DFT results

When the initial uptake of MoCl5 after the inhibitor pyridine (100 Pa; a layer with a one-molecule gap in each cell wherever it stays) on bare Mo(110) vs. β-Si3N4(0001), σ(OH) = 6.0 nm⁻², σ(NH) = 6.0 nm⁻² (p_precursor = 10 Pa) is calculated with transition-state theory on r2SCAN+rVV10 (no better than guessing on published processes) (remark: this method missed its lab check on sticking probabilities; first steps on ideal surfaces, not a film's selectivity; the slab has a lower form; this approach missed its lab check on selectivity; uptake on Mo(110) may be too high; uptake on hydroxylated Si3N4 may be too high), the log₁₀(r(Mo(110))/r(hydroxylated Si3N4)), T = 400 °C is 4.8 and the log₁₀(r(Mo(110))/r(hydroxylated Si3N4)), T = 550 °C is 4.6.